## VCsN2 (space group Fd-3m, No. 227)
DFT-HSE06 results
volume: 17.7 Å³ per atom